First-principles data

Within DFT (PBEsol), LiScSTe (P3m1) (remark: doubtful) is found to have an ε(0) of 15.9. GaPdZr (P-6m2) was studied in WC, where its V/N equals 16.9 A^3/atom. B$_5$GaP$_6$ (P31m) was studied in DFT (PBEsol), where its ε$_∞$ (isotropic average) equals 10.03. ordered CdBr$_{1.25}$Cl$_{0.75}$ (Pm) was studied in r²SCAN+D3(BJ), where its electron effective mass m* equals 0.32 m0. Within DFT (PBEsol), rutile tungsten dioxide (P4$_2$/mnm) (-0.5% biaxial strain in the (100) plane) is found to have a near-Fermi-level density of states (DOS, window half-width ≈ 0.2 eV) of 0.242 states/eV per atom, a polarization-averaged intraband plasma energy of 4.227 eV, an orientation-averaged ρλ product of 16.29 10⁻¹⁶ Ω m², a strain energy E$_s$ of 0.629 meV atom⁻¹ and a mean biaxial stress (tension positive) of -1.890 GPa. Within PET-MAD-S 1.6 (machine-learned potential), RhPdZnAl (P4mm) (-1.5% uniaxial strain along [110]) is found to have a V/N of 13.6 A^3/atom. InIrMgZr (F-43m) (+3% biaxial strain in the (001) plane, other dimensions held) was studied in HLE17, where its theoretical electronic band gap equals 0.30 eV. Within r²SCAN+rVV10, BiMg$_2$S (R-3m) is found to have an enthalpy of formation of -0.90 eV/atom. AgCu$_2$PS$_4$ (Pmn2$_1$) (+2.4% uniaxial strain along [010]) was studied in DFT (PBEsol), where its strain energy E$_s$ equals 2.496 meV atom⁻¹ and its uniaxial stress σ (positive in tension) equals 1.870 GPa. Be$_2$CaP$_2$ (P-3m1) (on the lattice of SrBe2P2) was studied in HSE06 hybrid DFT, where its theoretical lowest direct bandgap equals 1.968 eV. SScSeY (Pm) was studied in MACE-MPA-0 (machine-learned potential), where its V/N equals 21.3 A^3/atom. AlN$_2$Ti$_7$ (Fm-3m) was studied in SevenNet-0 (machine-learned potential), where its min. optical phonon freq. at Γ (imag. as negative) equals 70.90 cm-1. CuPd (P3m1) (on the lattice of RhPd) was studied in r2SCAN meta-GGA, where its average nearest-neighbor distance ⟨d$_{NN}$⟩ equals 2.640 angstrom and its mean bond length between the Cu site and its 12 nearest neighbours equals 2.682 angstrom. Within HSE06 hybrid DFT, Ni$_2$RhTi$_3$ (P4/mmm) is found to have a theoretical electronic band gap of 0.00 eV. CeFeGe$_3$ (I4mm) (-2% uniaxial strain along [001]) was studied in EV93 (remark: doubtful: the average over energy may be far from the value at the Fermi level itself, and can even change the other way), where its near-Fermi-level density of states (DOS, window half-width ≈ 0.2 eV) equals 1.046 states/eV per atom. Within r2SCAN meta-GGA, MoO$_{12}$Y$_6$ (R-3) (+3% uniaxial strain along [11-20]) is found to have a min. optical phonon freq. at Γ (imag. as negative) of 96.09 cm-1, an ε$_∞$ (isotropic average) of 4.452 and a mean long-wavelength refractive index of 2.110. Within DFT-LDA, AsInLi$_2$S$_4$ (I-42m) is found to have a hole effective mass (harmonic mean over directions) of 0.280 m0. CaCdHP (R-3m) was studied in rev-vdW-DF2, where its min. optical phonon freq. at Γ (imag. as negative) equals 72.50 cm-1. La3YPd4O10 (Pm) was studied in r2SCAN meta-GGA, where its enthalpy of formation equals -2.40 eV/atom. Within DFT (PBEsol), InNi$_3$ (Pm-3m) (remark: without LO-TO splitting) is found to have a highest optical phonon frequency at Γ of 257 cm-1. Within GAM, HfMgN$_2$ (R-3m) is found to have a min. optical phonon freq. at Γ (imag. as negative) of 108.0 cm-1. Within MACE-MPA-0 (machine-learned potential), Au$_2$CuPd$_6$Zn$_3$ (Cmmm) is found to have a V/N of 15.2 A^3/atom. Within r2SCAN meta-GGA, W3Co (Pm-3n) (on the lattice of V3Co) is found to have an average nearest-neighbor distance ⟨d$_{NN}$⟩ of 2.376 angstrom and a mean bond length between the W site and its 14 nearest neighbours of 2.682 angstrom. BaSrF4 (P4/mmm) was studied in DFT (PBEsol), where its electron effective mass m* equals 0.54 m0.